DFT results

PET-OMAD-S (machine-learned potential) gives C1 N1 Nb1 Ta1 (Cm, no. 8) an incompressibility of 285 GPa.

PET-MAD-S 1.6 (machine-learned potential) predicts that Ga3Al3P2As4 (Cm) has an incompressibility of 70 GPa.

PET-OMAD-S (machine-learned potential) predicts that tetragonal diplatinum silicide (remark: doubtful) has an incompressibility of 222 GPa.

GFN1-xTB (tight binding) predicts that Al1 Ga1 In4 N6 (P3m1, no. 156) has an incompressibility of 82 GPa.

MACE-MPA-0 (machine-learned potential) gives Mn1 S1 Te1 (Pca21, no. 29) an incompressibility of 34 GPa.

SevenNet-l3i5+D3(BJ) (machine-learned potential) predicts that ordered Sb2Se1.5Te1.5 (C2/m, no. 12) has an incompressibility of 34 GPa.

PET-OMat-S (machine-learned potential) predicts that Ge1 Ni4 Si3 Ti4 (Pm, no. 6) has an incompressibility of 163 GPa.

SevenNet-l3i5 (machine-learned potential) gives In5GaPSb5 (Cm) an incompressibility of 40 GPa.